| compound | space group | theory | remark | net moment [μB per atom] |
|---|---|---|---|---|
| hexagonal Ru3Al | P63/mmc | r²SCAN | - | 0.48 |
| cubic HfFe7Co16Sn7P | F-43m | r²SCAN | - | 1.41 |
| Hf6C5As2 | R-3m | r²SCAN+rVV10 | - | 0.00 |
| triclinic LiGdHg4Cd6Te6Se6 | P1 | r²SCAN+rVV10 | the magnetic order is undecided | 0.29 |
| Mn3Fe2Ge2Si | Cmcm | r²SCAN | - | 1.76 |
| orthorhombic K2TiAs2 | Ibam | r²SCAN+rVV10 | - | 0.00 |
| triclinic In17RuWMo2O36 | P1 | r²SCAN | - | 0.05 |
| monoclinic La3YS6 | P21/m | r²SCAN+rVV10 | - | 0.00 |
| tetragonal Lu2Pd2In | P4/mbm | r²SCAN | - | 0.00 |
| rhombohedral Ta2C3 | R-3m | r²SCAN | - | 0.00 |
| orthorhombic Ni7OsO8 | Fmm2 | r²SCAN+U | - | 0.00 |
| rhombohedral Sb2Se3 | R-3m | r²SCAN+D4 | - | 0.00 |
| orthorhombic Pr2ThS5 | Pnma | r²SCAN+rVV10 | 4f moments left out | 0.00 |
| orthorhombic Ho2ZrOs2Si3 | Cmcm | r²SCAN | 4f moments left out | 0.00 |
| Ba4Nb9O16 | I4/mmm | r²SCAN | - | 0.00 |
| CaNbF6 | R-3m | r²SCAN | the magnetic order is undecided | 0.12 |
| trigonal Nd6CO7 | P312 | r²SCAN | 4f moments left out | 0.00 |
| tetragonal Bi2Ti2O7 | P41212 | r²SCAN | - | 0.00 |
| tetragonal ZnAs2O4 | P4/mnc | r²SCAN+rVV10 | - | 0.00 |
| Ti4NbOs | C2/m | r²SCAN | the magnetic order is undecided | 0.04 |
| monoclinic Zn15Sn(CN2)16 | C2 | r²SCANh | - | 0.00 |
| tetragonal YOBr | P4/nmm | PBE0 | - | 0.00 |
| tetragonal NaPt4Si3 | P4/mmm | r²SCAN | - | 0.00 |
| trigonal InSiAsO6 | P-31c | HSE06 | - | 0.00 |
| orthorhombic RbTaN2 | Pna21 | r²SCAN | - | 0.00 |
| orthorhombic CoGeTeO6 | Cmm2 | r²SCAN+U | - | 0.00 |
| LaScZr2S6 | C2/m | r²SCAN | - | 0.00 |
| tetragonal CdF2 | P42/mnm | r²SCAN+rVV10 | - | 0.00 |
| orthorhombic CsCuZrTe3 | Cmcm | r²SCAN | - | 0.00 |
| orthorhombic CsLiB2C14 | Pmma | r²SCAN | - | 0.00 |
| FeCo3Ga2 | P4/mmm | r²SCAN | - | 0.87 |
| MgSnN2 | P3m1 | r²SCAN+rVV10 | - | 0.00 |